DFT results

cubic aluminum nitride (No. 216), C_N, 1 in 27 by r2SCAN+D3(BJ)-ATM -> calculated largest energy gap near the Fermi level 2.987 eV, calculated energy of the lowest unoccupied state relative to the highest occupied state 0.000 eV [experiment: undoped AlN (zinc blende, F-43m): band gap = 5.34 eV (indirect)]
orthorhombic Hf₂ZrTiO₈ (No. 35), V_O× (site 4 of 4), 24-atom cell by PBE -> calculated largest energy gap near the Fermi level 2.566 eV, calculated energy of the lowest unoccupied state relative to the highest occupied state 0.072 eV
Pt4SSe7, V substituting for Pt (site 1 of 3) in a sheet, 1 in 8 by PBE -> a-axis lattice constant 6.391 angstrom, lattice constant b 7.331 angstrom, out-of-plane distance between the outermost atoms 2.943 angstrom, average distance from the dopant site to its 6 nearest neighbors 2.543 angstrom, areal strain based on area per atom -2.520 %
orthorhombic TiNbSi₄ (No. 22), (110) surface, 6.2 Å film by PBEsol -> electronic density of states near the Fermi level (within about 0.2 eV) 0.630 states/eV per atom